- carbon interstitial close to the amorphous HfO$_2$/amorphous InGaZn$_4$O$_7$ interface, 0.4 Å past interface 2 into the amorphous HfO$_2$, for q = +4 bound to 3 O, for q = +2 bound to 2 O + 1 Zn: HISS (remark: one site in one model; shallow levels aren't counted; its depth differs with its charge) thermodynamically stable charge state for all Fermi levels in the gap of amorphous InGaZn$_4$O$_7$ 4 e
- interstitial Zn near the interface of amorphous Al2O3 on amorphous InGaZn4O7, 5.5 Å into the amorphous Al2O3 from interface 1, bonded to 4 O at charge +2: HSE06 (remark: one site in one model; shallow levels aren't counted; includes a wider rearrangement of the stack; the defect moves or rebonds away from this site) thermodynamically stable charge state for all Fermi levels in the gap of amorphous InGaZn$_4$O$_7$ 2 e